IrOsNbMg [F-43m], (110) facet; r2SCAN meta-GGA; specific surface energy 2.63 J/m^2
NiZrW3O12 [R-3], (01-12) surface, slab: large; the study of adsorption in HSE06 (starting from r²SCAN's structures); OH adsorption energy (HSE06) 1.57 eV
ScNi4Sn [F-43m], (311) surface, no spin; r2SCAN meta-GGA; specific surface energy 1.83 J/m^2
Zr2Si3 [Pmmn], (001) facet, slab: large; RPBE; ΔE_H (RPBE) -0.45 eV